Computed values

single Fe adatom on bare CoSi2(111), ending in a Si-Co-Si trilayer | r2SCAN+rVV10 | adatom–Si bond length (shortest) at the most stable site: 2.35 Å | height h at the preferred adsorption site, above the top atom of the clean surface: 0.72 Å | Bader charge at the most stable site: 0.36 e | adatom spin moment magnitude (Hirshfeld) at the preferred adsorption site: 2.86 Bohr magnetons
a single Fe adatom on bare NiSi(010), in the setting Pnma, whose b is the shortest axis | r2SCAN+rVV10 (remark: probably depends on the cell's size; functionals disagree on its spin; the thin slab distorts; the surface is metastable, as it has a lower form) | adatom–Si bond length (shortest) at the most stable site: 2.31 Å | height h at the preferred adsorption site, above the top atom of the clean surface: 0.55 Å | Bader charge at the most stable site: 0.20 e | adatom spin moment magnitude (Hirshfeld) at the preferred adsorption site: 2.53 Bohr magnetons